Simulation summary

Calculations on a Zn atom (bonded to 5 O; 2.42 Å from the defect) at interstitial H (charge +1; as a hydroxyl; nearest metals Zn at 2.4 Å, Zn at 2.5 Å, Zn at 2.7 Å, Ga at 2.9 Å and In at 2.9 Å) in amorphous mixed oxide of indium, gallium and zinc in the atomic proportions 1:3:6 with r2SCAN (remark: such values missed their lab check; a learned potential made the glass) yield a ⁶⁷Zn quadrupole coupling constant (C_Q) of -21.6 MHz and a η (EFG) of 0.29.
With PBEsol + Boltzmann transport with a constant mean free path, we obtain for cubic ReAl12 in Im-3, No. 204 (r2SCAN structure) (remark: the same calculation in r2SCAN missed its lab check) an ordinary low-field Hall coefficient R_H at 295 K (negative for electrons) of 8.55 ×10⁻¹⁰ m³/C.